Simulation summary

At the r²SCAN+rVV10 level, a Hf atom (in C12H14Hf; bonded to 10 C, and to 2 O of the surface) of the adsorbed product of the step O-H* + O-Hf(MeCp)2(OMe)* → (O)2Hf(MeCp)2* + MeOH (earlier: Hf(MeCp)2Me(OMe) binds at O-H and loses Me as CH4) on amorphous SiO2 with 4.1 OH groups/nm² (coverage 0.69 per nm²) (remark: one small patch, and a learned potential made the glass; the surface is metastable, as it has a lower form; the product may have lower forms) shows a shortest Hf–C bond of 2.48 angstrom, a distance from Hf to its farthest bonded C neighbor of 2.57 angstrom, a shortest Hf–O bond length to the surface of 2.01 angstrom, a longest Hf–O bond length to the surface of 2.04 angstrom and a height z (z = 0 at the top heavy atom of the adsorbate-free surface) of 0.5 angstrom.

According to r²SCAN+rVV10//rev-vdW-DF2, the reaction H2* + Cl* → HCl* + H* on Ru/Si-terminated CsCl-type RuSi(110) (remark: not checked against measurements) has a surface reaction energy ΔE, each adsorbate in its own cell of 0.67 eV.

At the rev-vdW-DF2 + harmonic transition-state theory level, outward diffusive transport of O at the mixed Ni–Si termination of NiSi(111) (axes b < a < c, the most weakly bound atom of an adsorbed layer of 5.2 O atoms/nm² (4 per cell), with the others left on the surface, from its most stable site 2.15 to 4.3 Å deep to that up to 2.15 Å deep) (remark: not checked against measurements; the layer reconstructs the surface, and other reconstructions may be lower; a lower route may have been missed) shows a base-10 logarithm of the rate constant in s⁻¹ at 200 °C of 2.4, a base-10 logarithm of the rate constant in s⁻¹ at 300 °C of 4.3 and a base-10 logarithm of the rate constant in s⁻¹ at 400 °C of 5.6.

According to LAK on r²SCAN geometries, an O atom (bonded to 2 In and 2 Zn; 3.24 Å from the defect) at an O vacancy holding one H (charge -1; as H on metal; the missing O was bonded to 4 Zn; nearest metals Zn at 1.9 Å, Zn at 2.1 Å, Zn at 2.1 Å, Zn at 2.8 Å and Zn at 3.0 Å) in amorphous In-Ga-Zn-O (In:Ga:Zn = 1:1:4) (remark: such values missed their lab check; a learned potential made the glass; it may ionize in a larger cell; metals trap two of the electrons, and in HSE06 such forms are almost never as stable as charge +1) has a C_Q(¹⁷O) of -2.72 MHz.

At the LAK ΔSCF on r²SCAN geometries level, an O atom (neighbours Ga at 1.83 Å (which has 4 O), Ga at 1.84 Å (5 O), Zn at 1.98 Å (4 O); 3.17 Å from the defect) at an O vacancy holding one H (charge +1; as H on metal; the missing O was bonded to 1 In and 2 Ga; nearest metals Ga at 1.8 Å, In at 2.1 Å, Ga at 2.8 Å, Ga at 3.2 Å and Ga at 3.2 Å) in amorphous In-Ga-Zn-O (In:Ga:Zn = 1:3:2) (remark: not checked against measurements; a learned potential made the glass; without the cell's charged background, about 0.2 eV higher per unit of positive charge) shows an O 1s chemical shift in binding energy, referenced to the average of all O sites in the defect-free film of 0.23 eV.

According to r2SCAN, antipolar o-Hf0.5Zr0.5O2 (Pbca) with 18.8% Ga cation substitution compensated by 4.69% vacancies on the O sublattice (stress-free, one quasi-random Hf13Zr13Ga6O61 cell) (remark: not checked against measurements) has a ΔE relative to the polar Pca2_1 phase of -4.4 meV per formula unit.

According to PBE0-D3(BJ)//ωB97X-D3(BJ), gaseous HfCp (name: (cyclopentadienyl)hafnium) (remark: not checked against measurements) has a vertical IP of 5.97 eV and an E(neutral) − E(anion) with both at the neutral equilibrium geometry of 0.38 eV.

According to r²SCAN+rVV10, the band of the Ge-Cl stretch of Cl bonded to Ge (one mode per cell) at the reacting site after the step SiH3Cl(g) → SiH3* + Cl* (at neighbouring atoms of two dimers in one row (bare Ge and bare Ge)) on Si (001) (2×1 phase, H-capped elsewhere) (2.4 nm² cell) (remark: the product may have lower forms) has a harmonic vibrational frequency of 373 cm^-1 and a harmonic freq. (deuterated, H → D) of 372 cm^-1.